Calculations on La2MgTe3Se [Pnma, #62] with HSE06 yield a calculated band gap of 2.55 eV. Calculations on CrMn5RhIr5Pd [P4/mmm, #123] with r²SCAN yield a bulk modulus B of 208 GPa. With r²SCAN, we obtain for Ta5Ir31Pd4 [P-6m2] a theoretical density of 20.74 g cm⁻³, an energy above the lowest-energy combination of other phases of 51 meV/atom, an energy of cohesion of 7.25 eV/atom and a DOS at EF of 0.76 per eV per atom. With RPBE, we obtain for the (001) facet of Li2NpGe2 [I4/mmm, #139] a RPBE ΔE_ads(*N) of -1.40 eV. Calculations on K2MgBr4 [I4/mmm, #139] with r2SCAN+rVV10 yield a V/N of 31.8 Å³ per atom. With r2SCAN+U, we obtain for Li2GaTi2IrO8 [P2_12_12_1, #19] a theoretical density of 5.78 g cm⁻³ and an energy above the lowest-energy combination of other phases of 57 meV/atom. With r²SCAN, we obtain for Lu2Cu3AlS6 [P31m] a formation energy of -1.29 eV/atom. Calculations on the (10-1) facet of Fe2Pt3Al [P2_1/m, #11] with r²SCAN yield a WF of 4.60 eV. Calculations on Zn2InTi2TaO10 [Pbcm] with r2SCANh yield a theoretical density of 5.80 g cm⁻³ and an energy above the lowest-energy combination of other phases of 60 meV/atom. With r²SCAN, we obtain for CaYMgTaO6 [Pc, #7] a theoretical density of 6.08 g cm⁻³, an energy above the lowest-energy combination of other phases of -11 meV/atom and an energy of cohesion of 6.69 eV/atom. Calculations on NdCu3Ni4O12 [Im-3, #204] with r²SCAN (remark: 4f moments left out) yield a magnetization M of 0.20 μB per atom. With r2SCAN+rVV10, we obtain for the (210) facet of Sr4PtBO3N [Imm2, #44] a specific surface energy of 0.85 J m⁻². With r²SCAN, we obtain for Cu3ScAl2O6 [P6_3/mcm, #193] a magnetization M of 0.00 μB per atom. With r2SCAN+rVV10, we obtain for Ba5La3Sb6 [P2_1, #4] (remark: the magnetic order is undecided) a highest magnetic moment on any atom of 0.15 μ_B, a spontaneous magnetization of 0.02 T and an abs(P(EF)) of 59 %. With r2SCAN+rVV10, we obtain for Cs2Mo3Re3Sb3Se3 [P-6, #174] a V/N of 27.2 Å³ per atom. With r²SCAN, we obtain for a dilute Cu impurity in W4Re [I4/m, #87] a copper heat of solution of 0.93 eV, an enthalpy of solution of Cu at saturation of 0.93 eV, a ΔV per Cu atom of -3.1 Å³ and a ΔH_sol(saturation) − ΔH_sol(elemental reference) of 0.00 eV. With HSE06, we obtain for Ga2Si2O7 [P2_1/c, #14] (carriers: electrons) a minimum vertical separation between the two lowest conduction bands near the CBM (HSE06, up to 5 eV) of 1.67 eV. Calculations on the (001) facet of Pt4AgAu [C2/m, #12] with r²SCAN yield a WF of 4.97 eV. Calculations on beta-V3S with r²SCAN (remark: with most of the surface rearranged) yield an elongation of the equilibrium crystal habit of 1.15, a degree of flatness of the equilibrium particle shape of 1, a Wulff area ratio A_{hkl}/A_total for the dominant form of 48 %, a Wulff-averaged surface energy of 1.97 J m⁻², an energy of formation for a particle 5 nanometres in size of -0.429 eV/atom and a sphericity of the equilibrium crystal shape of 0.92. With r²SCAN, we obtain for Ba3Ge2Se2 [P2/c] a magnetization M of 0.00 μB per atom. With r²SCAN, we obtain for NiZr8As4Te8 [R3m] a V/N of 26.6 Å³ per atom. With r²SCAN, we obtain for BaSrTi2O6 (BST50) [I4mm, #107] a formation energy of -3.42 eV/atom. With HSE06 with spin-orbit coupling where it matters, averaged at 300 K, over all directions, we obtain for beta-Ga2Se3 [Cc] an average hole effective mass (HSE06) of 0.63 mₑ. With RPA, on RPBE's structures, we obtain for the (0001) surface of ZrTiRh6 [P63/mmc] an adsorption energy of CO in the random phase approximation of -1.80 eV.